DFT results

chlorinated (-111) surface of monoclinic HfO2 with terminal and bridging Cl coverages of 2.3 and 6.9 nm⁻², respectively, MoOCl4 adsorbed, 1.31 nm² surface unit cell | r²SCAN+rVV10 (remark: includes the strain of a crowded layer) | change in the cell's dipole moment on adsorption (positive if its positive end points outward) -0.18 e Å | zero-point correction to the adsorption energy 0.01 eV | harmonic entropy of adsorption (250 °C, 1 bar) -170 J/(mol K)
bare Mo(110) surface, phenylphosphonic acid adsorbed, 1.12 nm² surface unit cell | r²SCAN+rVV10 | change in the cell's dipole moment on adsorption (positive if its positive end points outward) 0.81 e Å | change in work function on adsorption -1.35 eV | zero-point correction to the adsorption energy -0.11 eV | harmonic entropy of adsorption (250 °C, 1 bar) -231 J/(mol K)
amorphous Si3N4 with 4.3 NH2 and 4.3 NH per nm², tetrakis(tert-butoxo)hafnium adsorbed, 2.33 nm² cell | r²SCAN+rVV10 (remark: one patch of a glass that a learned potential made; the slab has a lower form) | change in the cell's dipole moment on adsorption (positive if its positive end points outward) -0.66 e Å | zero-point correction to the adsorption energy 0.14 eV | harmonic entropy of adsorption (250 °C, 1 bar) -311 J/(mol K)
amorphous Al2O3 with 7.2 OH/nm², pinacolborane adsorbed, 1.11 nm² surface unit cell | r²SCAN+rVV10 (remark: includes a surface proton's move; one patch of a glass that a learned potential made; the slab has a lower form) | change in the cell's dipole moment on adsorption (positive if its positive end points outward) 0.28 e Å | zero-point correction to the adsorption energy 0.05 eV | harmonic entropy of adsorption (250 °C, 1 bar) -199 J/(mol K)
amorphous SiO2 with 4.1 OH/nm², SiCl4 adsorbed, 1.45 nm² surface unit cell | r²SCAN+rVV10 (remark: one patch of a glass that a learned potential made; the reference surface relaxed to a lower form; the slab has a lower form) | change in the cell's dipole moment on adsorption (positive if its positive end points outward) -0.09 e Å | zero-point correction to the adsorption energy 0.01 eV | harmonic entropy of adsorption (250 °C, 1 bar) -148 J/(mol K)
TiN(111) fully covered by F atoms sitting where the next N layer would be, Mo(CO)6 adsorbed, 0.93 nm² surface unit cell | r²SCAN+rVV10 | change in the cell's dipole moment on adsorption (positive if its positive end points outward) 0.00 e Å | change in work function on adsorption 0.00 eV | zero-point correction to the adsorption energy 0.01 eV | harmonic entropy of adsorption (250 °C, 1 bar) -168 J/(mol K)
H-passivated Si(100)-2×1 with each dimer atom bonded to one H, (dimethylamino)trimethylsilane adsorbed, 1.18 nm² surface unit cell | r²SCAN+rVV10 | change in the cell's dipole moment on adsorption (positive if its positive end points outward) 0.13 e Å | zero-point correction to the adsorption energy 0.01 eV | harmonic entropy of adsorption (250 °C, 1 bar) -169 J/(mol K)
OH-covered Cu2O(100) (5.6 bridging OH per nm²), a model for native Cu oxide, tricarbonyl(1,3-cyclohexadiene)ruthenium adsorbed, 1.43 nm² surface unit cell | r²SCAN+rVV10 | change in the cell's dipole moment on adsorption (positive if its positive end points outward) 0.24 e Å | zero-point correction to the adsorption energy 0.01 eV | harmonic entropy of adsorption (250 °C, 1 bar) -187 J/(mol K)
bare W(110) surface, (dimethylamino)dimethyl(3,3,3-trifluoropropyl)silane adsorbed, 1.13 nm² surface unit cell | r²SCAN+rVV10 | change in the cell's dipole moment on adsorption (positive if its positive end points outward) 0.83 e Å | change in work function on adsorption -1.33 eV | zero-point correction to the adsorption energy -0.02 eV | harmonic entropy of adsorption (250 °C, 1 bar) -232 J/(mol K)
bare Pt(111) surface, bis(ethylbenzene)molybdenum adsorbed, 1.07 nm² surface unit cell | r²SCAN+rVV10 (remark: crowded by its periodic images; the adsorbed molecule has a nearly broken bond) | change in the cell's dipole moment on adsorption (positive if its positive end points outward) 1.31 e Å | change in work function on adsorption -2.22 eV | zero-point correction to the adsorption energy -0.10 eV | harmonic entropy of adsorption (250 °C, 1 bar) -247 J/(mol K)
bare Ru(0001) surface, tetrakis(dimethylamido)zirconium adsorbed, 1.01 nm² surface unit cell | r²SCAN+rVV10 (remark: crowded by its periodic images) | change in the cell's dipole moment on adsorption (positive if its positive end points outward) 1.05 e Å | change in work function on adsorption -1.92 eV | zero-point correction to the adsorption energy 0.03 eV | harmonic entropy of adsorption (250 °C, 1 bar) -304 J/(mol K)
hydrogen-passivated Si0.5Ge0.5(100)-(2×1) surface with a single H on every dimer atom, tricarbonyl(trimethylenemethane)ruthenium adsorbed, 1.22 nm² surface unit cell | r²SCAN+rVV10 (remark: one random arrangement of the alloy) | change in the cell's dipole moment on adsorption (positive if its positive end points outward) -0.07 e Å | zero-point correction to the adsorption energy 0.01 eV | harmonic entropy of adsorption (250 °C, 1 bar) -170 J/(mol K)
bare Cu(111), MoO2Cl2 adsorbed, 0.88 nm² cell | r²SCAN+rVV10 | change in the cell's dipole moment on adsorption (positive if its positive end points outward) -0.26 e Å | change in work function on adsorption 0.55 eV | zero-point correction to the adsorption energy -0.01 eV | harmonic entropy of adsorption (250 °C, 1 bar) -167 J/(mol K)
amorphous TiO2 with 4.1 OH/nm², bis(dimethylamino)dimethylsilane adsorbed, 1.46 nm² surface unit cell | r²SCAN+rVV10 (remark: one patch of a glass that a learned potential made) | change in the cell's dipole moment on adsorption (positive if its positive end points outward) 0.98 e Å | zero-point correction to the adsorption energy 0.14 eV | harmonic entropy of adsorption (250 °C, 1 bar) -242 J/(mol K)
Ru(0001) surface covered by disordered RuO2 with 3.8 OH/nm² (Ru native-oxide model), tricarbonyl(trimethylenemethane)ruthenium adsorbed, 1.57 nm² surface unit cell | r²SCAN+rVV10 (remark: includes a change of the surface's moments; one patch of a glass that a learned potential made; the adsorbed molecule has a nearly broken bond) | change in the cell's dipole moment on adsorption (positive if its positive end points outward) 0.10 e Å | change in work function on adsorption -0.12 eV | zero-point correction to the adsorption energy 0.04 eV | harmonic entropy of adsorption (250 °C, 1 bar) -223 J/(mol K)
amorphous WO3 with 4.1 OH/nm² (model of the native oxide on W), (dimethylamino)trimethylsilane adsorbed, 1.46 nm² surface unit cell | r²SCAN+rVV10 (remark: one patch of a glass that a learned potential made) | change in the cell's dipole moment on adsorption (positive if its positive end points outward) 0.56 e Å | zero-point correction to the adsorption energy 0.12 eV | harmonic entropy of adsorption (250 °C, 1 bar) -219 J/(mol K)
amorphous MoO3 with 4.1 OH/nm² (model of the native oxide on Mo), Mo(CO)6 adsorbed, 1.46 nm² surface unit cell | r²SCAN+rVV10 (remark: one patch of a glass that a learned potential made) | change in the cell's dipole moment on adsorption (positive if its positive end points outward) 0.08 e Å | zero-point correction to the adsorption energy 0.03 eV | harmonic entropy of adsorption (250 °C, 1 bar) -172 J/(mol K)
wurtzite CoO(0001) with 5.7 bridging OH per nm² (a model of cobalt's native oxide), H2O adsorbed on a full inhibitor layer of acetic acid (bound by AcOH + OH* → C2H3O2* + H2O; 5.7 per nm²), 1.40 nm² cell | r²SCAN+rVV10 | change in the cell's dipole moment on adsorption (positive if its positive end points outward) -0.25 e Å | zero-point correction to the adsorption energy 0.09 eV
bare Ir(111) surface, MoOCl4 adsorbed, 1.02 nm² surface unit cell | r²SCAN+rVV10 (remark: a lower, reacted state exists; the adsorbed molecule has a nearly broken bond) | change in the cell's dipole moment on adsorption (positive if its positive end points outward) -0.13 e Å | change in work function on adsorption 0.22 eV | zero-point correction to the adsorption energy 0.02 eV | harmonic entropy of adsorption (250 °C, 1 bar) -193 J/(mol K)
clean C54-TiSi2(001) surface, tetrakis(dimethylamido)molybdenum adsorbed, 1.57 nm² surface unit cell | r²SCAN+rVV10 (remark: the slab has a lower form) | change in the cell's dipole moment on adsorption (positive if its positive end points outward) 0.84 e Å | change in work function on adsorption -1.00 eV | zero-point correction to the adsorption energy 0.11 eV | harmonic entropy of adsorption (250 °C, 1 bar) -310 J/(mol K)
bare Rh(111) surface, HfCl4 adsorbed, 0.99 nm² surface unit cell | r²SCAN+rVV10 (remark: r2SCAN+rVV10's magnetism here may be an artefact) | change in the cell's dipole moment on adsorption (positive if its positive end points outward) -0.17 e Å | change in work function on adsorption 0.29 eV | zero-point correction to the adsorption energy 0.01 eV | harmonic entropy of adsorption (250 °C, 1 bar) -176 J/(mol K)